Computed values

crystal; system; method; remark; result
interstitial-type H defect near the boundary of non-crystalline HfO2 on non-crystalline Al2O3; distance to interface 2 = 4.5 Å, in a-HfO2, CN(O) = 1 at q = +1, CN(Hf) = 2 at q = -1; HISS; "one site in one model; a metastable level in HSE06; the H stays a proton, with its electrons on the stack's own atoms; the same calculation in HSE06 missed its lab check"; transition level above valence band of amorphous HfO2 (+1/0) 5.41 eV
an O vacancy near the interface of amorphous HfO2 on amorphous SiO2; 0.3 Å into the amorphous HfO2 from interface 1, at a site bonded to 1 Hf + 1 Si; TASK; "one site in one model; a metastable level in HSE06; a lower structure may be missing; the same calculation in HSE06 missed its lab check"; transition level above valence band of amorphous HfO2 (+2/+1) 3.81 eV